First-principles data

We ran HSE06 on r2SCAN geometries on a Ga atom (bonded to 4 O at 1.80 to 1.86 Å) in reduced-density amorphous InGaZnO₄ (ρ = 5.53 g cm⁻³) (undefected host, quenched structure no. 1) (remark: such values missed their lab check; a learned potential made the glass) and found that its ⁷¹Ga QCC (C_Q) is -17.6 MHz.
We ran LAK on r2SCAN geometries on a Ga atom (bonded to 4 O; 2.41 Å from the defect) at interstitial H (charge -1; as a hydroxyl; nearest metals Ga at 2.4 Å, Ga at 2.6 Å, Ga at 2.7 Å, Ga at 2.8 Å and Ga at 2.9 Å) in am-Ga₂O₃ (remark: such values missed their lab check; a learned potential made the glass; metals trap two of the electrons, and in HSE06 such forms are almost never as stable as charge +1; includes a lasting rearrangement of the glass) and found that its ⁷¹Ga QCC (C_Q) is 19.8 MHz.
When a Ga atom (bonded to 4 O at 1.83 to 1.90 Å) (the higher in coupling of 2 such) in amorphous mixed oxide of indium, gallium and zinc in the atomic proportions 2:1:1 (undefected host, quenched structure no. 7) is calculated with LAK on r2SCAN geometries (remark: such values missed their lab check; a learned potential made the glass), the ⁷¹Ga QCC (C_Q) is 19.1 MHz.
When a Ga atom (bonded to 5 O; 3.90 Å from the defect) at an O vacancy holding one H (charge +1; as H on metal; the missing O was bonded to 2 Ga and 2 Zn; nearest metals Ga at 1.9 Å, Zn at 2.0 Å, Zn at 2.3 Å, Ga at 2.4 Å and Ga at 3.2 Å) in amorphous Ga-Zn-O with Ga:Zn = 5:1 is calculated with DFT-r2SCAN (remark: such values missed their lab check; a learned potential made the glass; the sign means little, as η is near 1), the ⁷¹Ga QCC (C_Q) is 27.3 MHz and the η (EFG) is 0.97.